DFT results

Q: What does rVV10 give for orthorhombic MoReS8V2 (space group Pmm2, no. 25)?
A: The density of states N(E) averaged over approximately E_F ± 0.4 eV is 0.326 states/eV per atom.